Simulation summary

With HSE06 on r2SCAN geometries, we obtain for wz-CdS (P6_3mc) with 2.78% Cl substitution on the S sublattice, 5.5×10²⁰ cm⁻³ (periodic array of neutral dopants, at the undoped r2SCAN+rVV10 lattice, no spin-orbit coupling) (remark: this method missed its lab check) a calculated bandgap shift of the undoped host with the same number of added electrons and a uniform compensating background of -0.070 eV, an absorption-edge upshift ΔE (undoped host + jellium, same electron concentration n) of 1.053 eV, an electron effective mass from the plasma frequency (undoped host in jellium, same n) of 0.354 m0 and an unscreened Drude plasma energy with the dopants replaced by jellium at the same free-electron density of 1.47 eV. With TASK on r2SCAN geometries, we obtain for Zn2SnO4 (P4122) with In replacing 12.5% of the Zn atoms, i.e. 3.1×10²¹ In atoms per cm³ (periodic array of neutral dopants, site beside 4 O, at the undoped r2SCAN lattice, site symmetry 2, no spin-orbit coupling) (remark: the same calculation in HSE06 missed its lab check; another form is close in energy, and other methods may prefer it) a calculated bandgap shift of the undoped host with the same number of added electrons and a uniform compensating background of -0.104 eV, an absorption-edge upshift ΔE (undoped host + jellium, same electron concentration n) of 1.738 eV, an electron effective mass from the plasma frequency (undoped host in jellium, same n) of 0.605 m0 and an unscreened Drude plasma energy with the dopants replaced by jellium at the same free-electron density of 2.65 eV. With TASK on r2SCAN geometries, we obtain for InSb (F-43m) with Zn on 1.56% of the In sites (2.3×10²⁰ cm⁻³) (periodic array of neutral dopants, at the undoped r2SCAN+rVV10 lattice, no spin-orbit coupling) (remark: the same calculation in HSE06 missed its lab check) a calculated hole-induced band gap change in the pristine host (jellium model, equal carrier density) of 0.002 eV, an optical gap widening in a charged cell of the undoped host with as many holes and a uniform negative background of 0.272 eV, a hole optical effective mass (undoped host, same hole concentration, jellium background) of 0.353 m0 and an unscreened plasma energy of the pristine host with as many holes and a uniform compensating background charge of 0.938 eV. Calculations on the F-43m InP host with calcium incorporated at 1.56% of the indium lattice positions (3.1×10²⁰ cm⁻³) (periodic array of neutral dopants, at the undoped r2SCAN+rVV10 lattice, no spin-orbit coupling) with TASK on r2SCAN geometries (remark: the same calculation in HSE06 missed its lab check) yield a calculated hole-induced band gap change in the pristine host (jellium model, equal carrier density) of 0.007 eV, an optical gap widening in a charged cell of the undoped host with as many holes and a uniform negative background of 0.220 eV, a hole optical effective mass (undoped host, same hole concentration, jellium background) of 0.488 m0 and an unscreened plasma energy of the pristine host with as many holes and a uniform compensating background charge of 0.931 eV. With LAK on r2SCAN geometries, we obtain for Si3Ge (P-4m2) with a substitutional Sb concentration of 1.9×10²⁰/cm³ (1.56% of Ge lattice sites) (ordered alloy, periodic array of neutral dopants, at the undoped r2SCAN lattice, no spin-orbit coupling) (remark: the same calculation in HSE06 missed its lab check) a calculated bandgap shift of the undoped host with the same number of added electrons and a uniform compensating background of 0.002 eV. With LAK on r2SCAN geometries, we obtain for ZnO (space group P63mc) with 1.39% Br occupancy of the O sites (5.9×10²⁰ Br atoms per cm³) (periodic array of neutral dopants, at the undoped r2SCAN lattice, no spin-orbit coupling) (remark: the same calculation in HSE06 missed its lab check) a calculated bandgap shift of the undoped host with the same number of added electrons and a uniform compensating background of -0.004 eV, an absorption-edge upshift ΔE (undoped host + jellium, same electron concentration n) of 0.920 eV, an electron effective mass from the plasma frequency (undoped host in jellium, same n) of 0.398 m0 and an unscreened Drude plasma energy with the dopants replaced by jellium at the same free-electron density of 1.43 eV. With LAK on r2SCAN geometries, we obtain for rhombohedral InGaZnO4 (R3m) with Ti substituting for 25% of the Zn (3.1×10²¹ dopants per cm³) (crystal with Ga and Zn in separate layers, periodic array of neutral dopants, at the undoped r2SCAN lattice, site symmetry m, no spin-orbit coupling) (remark: the same calculation in HSE06 missed its lab check; another form is close in energy, and other methods may prefer it) a calculated bandgap shift of the undoped host with the same number of added electrons and a uniform compensating background of 0.034 eV, an absorption-edge upshift ΔE (undoped host + jellium, same electron concentration n) of 2.003 eV, an electron effective mass from the plasma frequency (undoped host in jellium, same n) of 0.644 m0 and an unscreened Drude plasma energy with the dopants replaced by jellium at the same free-electron density of 2.56 eV. Calculations on the F-43m GaSb host with carbon incorporated at 3.12% of the antimony lattice positions (5.5×10²⁰ cm⁻³) (periodic array of neutral dopants, at the undoped r2SCAN+rVV10 lattice, no spin-orbit coupling) with DFT (r2SCAN) (remark: the same calculation in HSE06 missed its lab check) yield a calculated hole-induced band gap change in the pristine host (jellium model, equal carrier density) of 0.001 eV, an optical gap widening in a charged cell of the undoped host with as many holes and a uniform negative background of 0.487 eV, a hole optical effective mass (undoped host, same hole concentration, jellium background) of 0.321 m0 and an unscreened plasma energy of the pristine host with as many holes and a uniform compensating background charge of 1.54 eV. Calculations on InGaZnO4 (R3m) with Hf on 4% of the Zn sites (4.9×10²⁰ cm⁻³) (crystal with Ga and Zn in separate layers, periodic array of neutral dopants, at the undoped r2SCAN lattice, no spin-orbit coupling) with DFT (r2SCAN) (remark: the same calculation in HSE06 missed its lab check) yield a calculated bandgap shift of the undoped host with the same number of added electrons and a uniform compensating background of -0.002 eV, an absorption-edge upshift ΔE (undoped host + jellium, same electron concentration n) of 1.145 eV, an electron effective mass from the plasma frequency (undoped host in jellium, same n) of 0.413 m0 and an unscreened Drude plasma energy with the dopants replaced by jellium at the same free-electron density of 1.81 eV. With LAK on r2SCAN geometries, we obtain for GaAlAs2 (P-4m2) with Te on 1.56% of the As sites (3.4×10²⁰ cm⁻³) (ordered alloy, periodic array of neutral dopants, at the undoped r2SCAN lattice, no spin-orbit coupling) (remark: the same calculation in HSE06 missed its lab check) a calculated bandgap shift of the undoped host with the same number of added electrons and a uniform compensating background of -0.002 eV. Calculations on GaP (F-43m) with Be on 3.12% of the Ga sites (7.7×10²⁰ cm⁻³) (periodic array of neutral dopants, at the undoped r2SCAN lattice, no spin-orbit coupling) with DFT (r2SCAN) (remark: the same calculation in HSE06 missed its lab check) yield a calculated hole-induced band gap change in the pristine host (jellium model, equal carrier density) of 0.024 eV, a hole optical effective mass (undoped host, same hole concentration, jellium background) of 0.458 m0 and an unscreened plasma energy of the pristine host with as many holes and a uniform compensating background charge of 1.52 eV. With DFT (r2SCAN), we obtain for the F-43m AlP host with selenium incorporated at 1.56% of the phosphorus lattice positions (3.8×10²⁰ cm⁻³) (periodic array of neutral dopants, at the undoped r2SCAN lattice, no spin-orbit coupling) (remark: the same calculation in HSE06 missed its lab check) a calculated bandgap shift of the undoped host with the same number of added electrons and a uniform compensating background of -0.005 eV, an electron effective mass from the plasma frequency (undoped host in jellium, same n) of 0.386 m0 and an unscreened Drude plasma energy with the dopants replaced by jellium at the same free-electron density of 1.16 eV. With LAK on r2SCAN geometries, we obtain for bulk InN (P63mc) in which sulfur occupies 6.25% of the nitrogen positions (impurity density 2.0×10²¹ cm⁻³) (periodic array of neutral dopants, at the undoped r2SCAN lattice, no spin-orbit coupling) (remark: the same calculation in HSE06 missed its lab check) a calculated bandgap shift of the undoped host with the same number of added electrons and a uniform compensating background of -0.041 eV, an absorption-edge upshift ΔE (undoped host + jellium, same electron concentration n) of 2.250 eV, an electron effective mass from the plasma frequency (undoped host in jellium, same n) of 0.556 m0 and an unscreened Drude plasma energy with the dopants replaced by jellium at the same free-electron density of 2.23 eV. Calculations on H-substituted α-Ga2O3 (R-3c) ([H] = 1.3×10²¹ cm⁻³, 2.08% of O sites) (periodic array of neutral dopants, at the undoped r2SCAN lattice, no spin-orbit coupling) with DFT (r2SCAN) (remark: the same calculation in HSE06 missed its lab check) yield a calculated bandgap shift of the undoped host with the same number of added electrons and a uniform compensating background of -0.018 eV, an electron effective mass from the plasma frequency (undoped host in jellium, same n) of 0.437 m0 and an unscreened Drude plasma energy with the dopants replaced by jellium at the same free-electron density of 2.02 eV. With TASK on r2SCAN geometries, we obtain for InAlP2, P-4m2 phase, with 3.12% of P replaced by S (6.8 × 10^20 cm^-3) (ordered alloy, periodic array of neutral dopants, at the undoped r2SCAN lattice, no spin-orbit coupling) (remark: the same calculation in HSE06 missed its lab check; the band edge that is followed isn't the host's outermost in this method) a calculated bandgap shift of the undoped host with the same number of added electrons and a uniform compensating background of -0.033 eV. With TASK on r2SCAN geometries, we obtain for InAs (F-43m) with Ca on 1.56% of the In sites (2.8×10²⁰ cm⁻³) (periodic array of neutral dopants, at the undoped r2SCAN+rVV10 lattice, no spin-orbit coupling) (remark: the same calculation in HSE06 missed its lab check) a calculated hole-induced band gap change in the pristine host (jellium model, equal carrier density) of 0.006 eV, an optical gap widening in a charged cell of the undoped host with as many holes and a uniform negative background of 0.251 eV, a hole optical effective mass (undoped host, same hole concentration, jellium background) of 0.452 m0 and an unscreened plasma energy of the pristine host with as many holes and a uniform compensating background charge of 0.920 eV. Calculations on MgZnO2 (space group 26, Pmc2₁) with an Mo concentration of 6.6×10²⁰ cm⁻³ on Mg sites (3.12% of them) (ordered alloy, periodic array of neutral dopants, at the undoped r2SCAN lattice, site symmetry 1, no spin-orbit coupling) with LAK on r2SCAN geometries (remark: the same calculation in HSE06 missed its lab check; another form is close in energy, and other methods may prefer it) yield a calculated bandgap shift of the undoped host with the same number of added electrons and a uniform compensating background of -0.004 eV, an absorption-edge upshift ΔE (undoped host + jellium, same electron concentration n) of 0.742 eV, an electron effective mass from the plasma frequency (undoped host in jellium, same n) of 0.440 m0 and an unscreened Drude plasma energy with the dopants replaced by jellium at the same free-electron density of 1.44 eV. Calculations on 2H-WSe2:Sb (P63/mmc, 6.25% Se-site substitution, [Sb] = 2.0×10²¹ cm⁻³) (bulk layered crystal, periodic array of neutral dopants, at the undoped r2SCAN+rVV10 lattice, no spin-orbit coupling) with TASK on r2SCAN+rVV10 geometries (remark: the same calculation in HSE06 missed its lab check) yield a calculated hole-induced band gap change in the pristine host (jellium model, equal carrier density) of 0.008 eV. Calculations on Si3Ge (P-4m2) with a substitutional In concentration of 3.8×10²⁰/cm³ (3.12% of Ge lattice sites) (ordered alloy, periodic array of neutral dopants, at the undoped r2SCAN lattice, no spin-orbit coupling) with TASK on r2SCAN geometries (remark: the same calculation in HSE06 missed its lab check) yield a calculated hole-induced band gap change in the pristine host (jellium model, equal carrier density) of 0.008 eV, a hole optical effective mass (undoped host, same hole concentration, jellium background) of 0.295 m0 and an unscreened plasma energy of the pristine host with as many holes and a uniform compensating background charge of 1.33 eV.